formula & space group & method & result \\
\hline
Sr$_{2}$Ir$_{2}$InSi & P4mm, #99 & r²SCAN & unit cell dimension a 4.348 angstrom; length of lattice vector c 7.732 angstrom; volumetric mass density 7.981 g/cm^3; mean nearest-neighbour distance 2.715 angstrom \\
Hf$_{2}$Zr$_{3}$Zn & P4/mmm, #123 & GGA-PBEsol & cell volume per atom 21 Å^3/atom \\
ErZrTi$_{2}$P$_{2}$ & I4mm, #107 & PET-OMat-S (machine-learned potential) & bulk elastic modulus 121 GPa \\
Rh$_{2}$In$_{3}$ & P-3m1, #164 & SCAN+rVV10 & theoretical energy gap 0.0 eV \\